- Ge dangling bond back-bonded to three Si atoms near the SiO2/relaxed Si0.75Ge0.25(001) interface, 0.5 Å into the Si0.75Ge0.25 from interface 2, total charge +1, reaction: Ge-H + H in a bond of the channel → bare Ge + H2: HISS (remark: one path at one site in one model; may include a change elsewhere in the stack; the reactants have a lower arrangement; the same calculation in HSE06 missed its lab check) E(initial) − E(neutral DB) − E(H2, gas) − E(hole at Si0.75Ge0.25 VBM) -0.72 eV